Calculated properties

With SOGGA, we obtain for monoclinic Ti₄PAsBiSb in P2/m, monoclinic a volume per atom of 18.5 Å3/atom.